First-principles data

Crystal  Space group  Method  Field gradient Vzz (Ba) [×10²¹ V/m²]  Field gradient's asymmetry (Ba)  Quadrupole coupling size (Ba) [MHz]  Highest NQR line (Ba) [MHz]
BaMg7Ag5  #44  DFT (r2SCAN)  3.29  0.59  18.8  9.90